| crystal | case | theory | surface work function in the presence of the adsorbate [eV] |
|---|---|---|---|
| adsorbate-free Ru (0001) facet | intact adsorbed CH3, coverage 0.99 per nm² | r2SCAN on r2SCAN+rVV10 geometries | 4.69 |